First-principles data

compound & space group & system & theory & calculated band-gap energy [eV] \\
\hline
Ti3GeO8 & P2/m, #10 & - & rev-vdW-DF2 & 1.54 \\
ordered GaTe0.5S0.5 & R-3m, #166 & -0.5% biaxial strain in the (10-10) plane & revTPSS & 0.00 \\